DFT results

According to DFT-r2SCAN, a neutral vacancy on the indium sublattice (VIn) (site 3 of 6) in a sheet of ordered In0.75Ga0.25Te0.125Se0.875 (32-atom cell) has a thickness d from the bottommost to the topmost atom of 5.545 Å, an average displacement of first-nearest-neighbor atoms away from the defect site of -0.654 Å and a maximum host-atom displacement of 1.164 Å. At the MS-B86bl level, the (010) Ag1 Sb1 Se1 surface [Pnma] (10.7 Å film) shows a work function Φ of 4.72 eV. According to DFT-PBEsol, the (11-20) ordered Hf1.5Zr0.5BiAs surface [P3m1] (7.8 Å film) has an E_surf of 1.47 J/m^2. At the DFT-HSE06 level, the (100) Au1 Ge2 Zr1 surface [P4/nmm] (13.6 Å film) shows an electronic DOS in a window of about ±0.2 eV centered on the Fermi energy of 0.452 states/eV per atom. At the DFT-r2SCAN level, the (11-20) ordered CrW0.5Mo0.5N2 surface [P-6m2] (7.0 Å film) (remark: doubtful) shows a calculated energy gap of 0.00 eV. According to TASK, a neutral vacancy on the selenium sublattice (VSe) (site 1 of 3) in ordered ZnS0.5Se0.5 [Cm] (36-atom cell) has a calculated largest E_g near the Fermi energy of 2.700 eV and a calculated gap between the highest occupied and lowest unoccupied levels of 2.700 eV. At the DFT-r2SCAN level, PtCoGa [P-1] shows an electronic DOS in a window of about ±0.4 eV centered on the Fermi energy of 0.470 states/eV per atom, a degree of spin polarisation around E_F of -29.39 % and a largest local spin magnetic moment μ_spin of 1.779 μB. At the DFT (LDA) level, the (110) surface of Zr4Al [I4/m] (19.8 Å film) shows a work function Φ of 2.88 eV. According to DFT-PBEsol, neutral lithium on the silver site (LiAg) (site 1 of 2) in Ag3 I4 Li1 [I-42m] (32-atom cell, from the pure elements) has a ΔE_f of -2.04 eV. At the SevenNet-l3i5 (machine-learned potential) level, Ga6 Mg5 Zn1 [Immm] shows a lowest zone-center optical phonon frequency (negative if imaginary) of 31.71 1/cm. At the DFT (LDA) level, the (100) Bi1 Cs1 Sr1 surface [P4/nmm] (11.4 Å film) shows an electron affinity χ of 2.57 eV. According to HSE03, neutral iron on the rhodium site (FeRh) in Fe1 Ni2 O6 Rh1 [R3] (40-atom cell) has a calculated largest E_g near the Fermi energy of 0.925 eV, a calculated gap between the highest occupied and lowest unoccupied levels of 0.209 eV, a net μ_spin per cell of 33 μB and a largest local spin magnetic moment μ_spin of 4.126 μB. At the DFT-PBEsol level, neutral nickel on the indium site (NiIn) in Bi1 In2 Ni8 [P4/mmm] (44-atom cell) shows an electronic DOS in a window of about ±0.4 eV centered on the Fermi energy of 1.086 states/eV per atom, a degree of spin polarisation around E_F of -14.94 %, a net μ_spin per cell of 4.057 μB and a largest local spin magnetic moment μ_spin of 0.599 μB. At the DFT (LDA) level, the (11-20) Al1 C2 Sb1 Zr4 surface [P-6m2] (5.0 Å film) shows a work function Φ of 3.95 eV. At the DFT-r2SCAN level, Ni8 Si2 Zn1 [Immm] shows a volume of 11.0 A^3/atom. At the DFT (LDA) level, neutral tin on the zirconium site (SnZr) in a sheet of S4 Sn1 Zr1 (36-atom cell) shows an electron affinity χ of 5.86 eV. According to PBEsol+D3(BJ), a sheet of S4 Sn1 Te1 [P2/m] (2 layers) has an ionization potential (IP) of 5.91 eV. According to DFT-HSE06, a platinum substitutional on tin (PtSn) in Ru1 Sn2 [I4/mcm] (1 in 16) has an electronic DOS in a window of about ±0.4 eV centered on the Fermi energy of 0.438 states/eV per atom. At the DFT (LDA) level, a neutral Al interstitial in Ti2AlN [R3m] (28-atom cell, from the pure elements) (remark: doubtful: it includes the strain energy of another functional's geometry) shows a ΔE_f of 1.03 eV. At the DFT (LDA) level, ordered CuS0.5Te0.5 [I-42d] (remark: doubtful: it includes the strain energy of another functional's geometry) shows a ΔE_f of -0.15 eV atom⁻¹. At the DFT-r2SCAN level, a neutral N vacancy in Ca2NCl [P63/mmc] (32-atom cell) (remark: doubtful) shows a net μ_spin per cell of 0.333 μB and a largest local spin magnetic moment μ_spin of 0.013 μB. At the DFT-HSE06 level, the (100) Ba1 Ca1 Ge1 surface [Pnma] (4.2 Å film) (remark: doubtful: it includes the strain energy of another functional's geometry) shows an E_surf of 0.51 J/m^2. According to PBEsol+DMFT, Bi substituting for Mn in Ge2MnTe4 [R-3m] (1 in 4) has a largest paramagnetic-state d-shell local moment at long times of 3.737 μB and a max. instantaneous d moment of 3.869 μB. At the HISS level, an iron substitutional on magnesium (FeMg) in Ba2 Mg1 O6 Ru1 [Fm-3m] (1 in 4) (remark: not the ground state) shows a net μ_spin per cell of 14 μB and a largest local spin magnetic moment μ_spin of 4.236 μB. At the DFT-HSE06 level, the (11-20) Pb1 S1 Se1 Sn1 surface [R3m] (4.2 Å film) shows a mean nearest-neighbour (NN) spacing of 2.707 Å, a geometric slab thickness excluding atomic radii of 2.236 Å and a smallest interatomic separation of 2.631 Å. At the DFT-r2SCAN level, a nitrogen substitutional on oxygen (NO) (next to 2 Zr) in ordered PbZr0.5Ti0.5O3 [Cm] (1 in 18) shows an a of 6.029 Å, a cell length b of 5.822 Å, a unit cell dimension c of 7.963 Å, a ⟨d⟩ from the doped site to its 2 NNs of 2.222 Å and a ΔV_atom/V_atom of 1.138 %. According to DFT-PBEsol, Hf5 In1 Ru4 [P4/mmm] has a compression modulus of 155 GPa. According to DFT-PBEsol, MoInO4 [Cmmm] has a compression modulus of 198 GPa. According to DFT-PBEsol, the (100) Hf1 O4 V1 surface [Pmmm] (7.7 Å film) has an E_surf of 1.56 J/m^2. According to HISS, the (001) Ir1 P1 Te1 surface [P213] (15.1 Å film) has an ionization potential (IP) of 5.53 eV. At the DFT-HSE06 level, a neutral O interstitial in Sr2PdAg [P21/m] (32-atom cell, from the pure elements) (remark: doubtful: it includes the strain energy of another functional's geometry) shows a ΔE_f of -3.84 eV. According to r²SCAN+rVV10, a ruthenium substitutional on tungsten (RuW) in tetragonal BaWO4 (1 in 4) (remark: doubtful: it includes the strain energy of another functional's geometry) has a substitutional energy of 6.43 eV.